Simulation summary

According to DFT-r2SCAN, Mg2RhIr2Zn5 (space group P4/mbm) has an interband ε2 (3 eV) of 12 and an interband ε2 (5 eV) of 8.5.

At the DFT-r2SCAN level, orthorhombic Ta$_{2}$Zn$_{4}$O$_{9}$ (space group Pbcn) shows a mean Bader charge (Zn) of 1.39 e, a mean Bader charge (Ta) of 2.97 e and a mean Bader charge (O) of -1.28 e.

At the DFT-r2SCAN level, orthorhombic Ni$_{4}$Mg$_{3}$P$_{4}$ (space group Immm) shows a field gradient Vzz (Ni) of 3.40 ×10²¹ V/m², a field gradient's asymmetry (Ni) of 0.70, a quadrupole coupling size (Ni) of 13.3 MHz and a highest NQR line (Ni) of 7.19 MHz.

At the r2SCAN+U level, rhombohedral TiNa$_{6}$Cl$_{8}$ (space group R$\bar{3}$m) shows an electron mass (in the ab plane) of 11 m_e and an electron mass (along c) of 29 m_e.

At the DFT-r2SCAN level, cubic Tl$_{3}$Th (space group Pm$\bar{3}$m) shows a volume of 27.7 Å³ per atom.

According to DFT-r2SCAN, hexagonal Pt$_{5}$Ca (space group P6/mmm) has a mean Bader charge (Ca) of 1.51 e and a mean Bader charge (Pt) of -0.30 e.

According to DFT-HSE06, monoclinic Ag$_{2}$NaRb$_{3}$As$_{2}$ (space group Pm) has a theoretical band gap of 1.46 eV.

According to DFT-r2SCAN, MgIn4Ga (space group C2/m) has an electrons per atom (filled shells, Ga 4p) of 1.9 and a band centre from the Fermi level (filled shells, Ga 4p) of -3.37 eV.

According to r2SCAN shifted to the HSE06 gap, trigonal TcCaF$_{6}$ (space group P312) has an onset of direct absorption at 1 per μm of 4.56 eV, a theoretical onset above band gap of 0.03 eV, an onset of direct absorption at 10 per μm of 7.53 eV, a direct absorption at 589 nm of 0.00 per μm and an efficiency of an ideal solar cell 0.5 μm thick by direct absorption of 0.0 %.

At the r2SCAN+U level, orthorhombic NiMg$_{2}$O$_{3}$ (space group Immm) shows a bulk over shear modulus of 1.43, a longitudinal sound speed of 8.64 km/s, a transverse sound speed of 5.20 km/s, a mean sound speed of 5.75 km/s, a Debye temperature of 816 K and a minimum lattice thermal conductivity of 2.4 W/(m K).

According to DFT-r2SCAN, tetragonal Pd$_{9}$Fe$_{2}$Ti (space group P4/mmm) has a states at the Fermi level of 0.41 per eV per atom.

According to DFT-r2SCAN, tetragonal Ga$_{2}$RhTa (space group P4/mmm) has a states at Fermi level with spin-orbit coupling of 0.32 per eV per atom.

According to DFT-r2SCAN, SrAg2SnF8 (space group P2/m) has a hole mass (along b) of 4.0 m_e and a hole mass (along c) of 14 m_e.

At the DFT-r2SCAN level, hexagonal CuCaSi (space group P6$_{3}$/mmc) shows an elastic constant (C11) of 132 GPa, an elastic constant (C12) of 62.6 GPa, an elastic constant (C13) of 49.0 GPa, an elastic constant (C33) of 71.8 GPa and an elastic constant (C44) of 38.2 GPa.

At the DFT-r2SCAN level, tetragonal MoTi$_{4}$ (space group I4/m) shows an elastic constant (C16) of 9.8 GPa.

According to DFT-HSE06, LiSrVF6 (space group P312) has a sizes of the largest moments within atomic spheres (V) of 1.55 μB.

At the r2SCAN+rVV10 level, CsCdRuCl6 (space group C2) shows an effective density of valence states at 300 K of 6.7e+20 per cm³, a distance to the next valence band of its spin of 0.00 eV and a distance to the valence top of the other spin of 0.35 eV.

At the DFT-r2SCAN level, monoclinic Au$_{11}$CuCa (space group C2/m) shows a mean Bader basin volume (Ca) of 14.0 Å³, a mean Bader basin volume (Cu) of 11.4 Å³ and a mean Bader basin volume (Au) of 19.7 Å³.

According to r2SCAN+rVV10, rhombohedral ULa$_{3}$Cs$_{3}$S$_{8}$ (space group R$\bar{3}$m) has a sizes of spin moments (with spin-orbit coupling, U) of 1.76 μB and a net spin moment (with spin-orbit coupling) of 1.88 μB per formula unit.

According to DFT-r2SCAN, hexagonal In$_{3}$PdIr$_{2}$Y$_{3}$ (space group P$\bar{6}$2m) has a states at the Fermi level of 0.59 per eV per atom.

According to r2SCAN + SOC, Cs2LiScAt6 (space group Fm-3m) has a valence spin splitting of 0.00 meV, a valence spin splitting coefficient α of 0.00 eV Å, a conduction spin splitting of 0.00 meV and a conduction spin splitting coefficient α of 0.00 eV Å.

At the DFT-r2SCAN level, tetragonal SnGa$_{3}$Ir$_{4}$Ca$_{2}$ (space group P$\bar{4}$m2) shows an electrons per atom (filled shells, Ir 5d) of 8.3, a band centre from the Fermi level (filled shells, Ir 5d) of -2.43 eV, an electrons per atom (filled shells, Ga 4s) of 1.3, a band centre from the Fermi level (filled shells, Ga 4s) of -6.95 eV, an electrons per atom (filled shells, Ga 4p) of 2.3 and a band centre from the Fermi level (filled shells, Ga 4p) of -3.32 eV.

At the DFT-HSE06 level, tetragonal Ca$_{2}$Ba$_{2}$As$_{2}$O (space group I4/mmm) shows a theoretical least direct gap of 1.08 eV, a theoretical band gap with spin-orbit coupling of 0.96 eV and a theoretical least direct gap with spin-orbit coupling of 0.96 eV.

At the r2SCAN+rVV10 level, rhombohedral AgYTe$_{2}$ (space group R$\bar{3}$m) shows a hole mass (in the ab plane) of 0.39 m_e and a hole mass (along c) of 0.71 m_e.

At the DFT-HSE06 level, K2CuTaS4 (space group Fddd) shows a theoretical band gap of 3.40 eV.

According to r2SCAN+rVV10, BaAgSeI (space group R-3m) has a mean Bader basin volume (Ag) of 23.4 Å³, a mean Bader basin volume (Ba) of 27.3 Å³, a mean Bader basin volume (Se) of 31.4 Å³ and a mean Bader basin volume (I) of 54.4 Å³.

According to r2SCAN+U, triclinic CaMn$_{2}$P$_{4}$O$_{14}$ (space group P1) has an electrons per atom (filled shells, Mn 3d) of 4.9, a band centre from the valence band top (filled shells, Mn 3d) of -3.47 eV, an electrons per atom (filled shells, P 3p) of 1.1, a band centre from the valence band top (filled shells, P 3p) of -5.55 eV, an electrons per atom (filled shells, O 2p) of 5.0 and a band centre from the valence band top (filled shells, O 2p) of -3.25 eV.

At the DFT-r2SCAN level, monoclinic Au$_{3}$Ge$_{4}$ (space group C2/m) shows an elastic constant (C44) of 18.9 GPa, an elastic constant (C55) of 25.4 GPa, an elastic constant (C66) of 25.3 GPa, an elastic constant (C15) of 3.0 GPa, an elastic constant (C25) of 2.6 GPa and an elastic constant (C35) of 8.6 GPa.

According to r2SCAN+U, A-type cerium(III) oxide has a formation energy of -3.77 eV per atom. Experiment gives Ce2O3 (P-3m1) a formation enthalpy of -1796.2 kJ/mol (298 K).

According to r2SCAN+rVV10, RbUI6 (space group C2/m) has an electron effective mass of 4.30 electron masses.

At the r2SCAN+rVV10 level, tetragonal Bi$_{4}$AgRhLa$_{2}$ (space group P$\bar{4}$m2) shows a states at the Fermi level per eV per atom of its element (La 5d) of 0.58, a states at the Fermi level per eV per atom of its element (La 4f) of 0.13, a states at the Fermi level per eV per atom of its element (Rh 4d) of 1.18, a states at the Fermi level per eV per atom of its element (Ag 4d) of 0.088, a states at the Fermi level per eV per atom of its element (Bi 6s) of 0.020 and a states at the Fermi level per eV per atom of its element (Bi 6p) of 0.48.

According to DFT-r2SCAN, orthorhombic Mg$_{2}$SrO$_{3}$ (space group Immm) has an elastic constant (C11) of 197 GPa, an elastic constant (C12) of 73.5 GPa, an elastic constant (C13) of 60.7 GPa, an elastic constant (C22) of 245 GPa, an elastic constant (C23) of 81.3 GPa and an elastic constant (C33) of 244 GPa.